{"formula": "K2LiAlH6", "sg": "Fm-3m", "xc": "RPA@r2SCAN", "formation enthalpy [eV/atom]": -0.37}